DFT results

Formula  Symmetry  System  Method  γ_surf [J/m²]
(100)-oriented Cd5HgTe6 surface  C2, #5  20.7-Å-thick slab  PBEsol  0.3